* gas-phase reaction Sr(OtBu)2 → Sr(OtBu) + OtBu: PBE0-D3(BJ) interatomic distance from strontium to the oxygen atom of the leaving ligand in the reactant 2.152 Å, sum of Wiberg-Mayer bond orders to the leaving ligand 0.33, relaxed force constant (1/compliance constant) of the scissile bond 201 N/m, atoms-in-molecules (AIM) charge on the leaving ligand in the reactant -0.82 e, vertical electronic dissociation energy (unrelaxed fragments) 378 kJ/mol